Simulation summary

Ag4CuCl7 (Cm, No. 8) | r2SCAN+U+rVV10 | free-carrier plasma frequency: 1.19 eV | v_F,rms: 1.36 ×10⁵ m/s | product of electrical resistivity ρ and carrier mean free path λ: 55.4 ×10⁻¹⁶ Ω m² | min. plasma freq.: 0.29 eV | max. plasma freq.: 1.98 eV | best-axis ρλ: 22.2 ×10⁻¹⁶ Ω m²
Ca3Au4Al7 (C2/m, No. 12) | DFT (r2SCAN) | free-carrier plasma frequency: 4.01 eV | v_F,rms: 5.84 ×10⁵ m/s | product of electrical resistivity ρ and carrier mean free path λ: 19.4 ×10⁻¹⁶ Ω m² | min. plasma freq.: 2.95 eV | max. plasma freq.: 5.21 eV | best-axis ρλ: 12.3 ×10⁻¹⁶ Ω m²
Cm2SnI2 (P-3m1) | r2SCAN+rVV10 | ΔE_f: -1.2 eV/atom
Mo2O3(PO4)2 (P21/m) | r2SCAN shifted to the HSE06 gap | optical absorption edge at 1 μm⁻¹ (direct transitions only): 3.18 eV | calculated absorption threshold measured from the band-gap energy: 0.04 eV | optical absorption edge at 10 μm⁻¹ (direct transitions only): 3.81 eV | absorption coefficient at 589 nm from direct transitions: 0.00 per μm | ideal PCE at 0.5 μm absorber thickness (direct transitions only): 2.4 %
La2Ir3PtSi4 (P-4m2) | DFT (r2SCAN) | width of the photon-energy range with hyperbolic dispersion: 0.00 eV | average imaginary part of the interband relative permittivity (800–2500 nm): 35
C16H16Np (P21/c) | r2SCAN+rVV10 | valence band effective density of states N_v at 300 K: 8.9e+19 per cm³ | ΔE to next VB (same spin): 0.01 eV | energy separation between the spin-up and spin-down valence-band maxima: 0.10 eV
Pb2CdO2ICl (Cm, No. 8) | r2SCAN shifted to the HSE06 gap with spin–orbit coupling | refractive index in the long-wavelength limit: 2.30 | ion-clamped dielectric constant: 5.30 | refractive index n (λ = 589 nm): 2.44 | birefringence Δn at long wavelengths: 0.123 | Δn(589 nm): 0.169 | reciprocal dispersive power: 12
Nb14IrPt (Cmmm, No. 65) | DFT (r2SCAN) | reflectivity for light of wavelength 450 nm: 56 % | reflectivity for light of wavelength 550 nm: 65 % | reflectivity for light of wavelength 633 nm: 67 % | reflectivity for light of wavelength 650 nm: 67 %